First-principles data

formula  symmetry  theory  remark  formation energy referenced to the I-42d phases of ZnGeP2 and ZnGeAs2 [meV atom⁻¹]
ZnGeAsP  I212121  PBEsol+D3(BJ)  doubtful: it includes the strain energy of another functional's geometry  5.755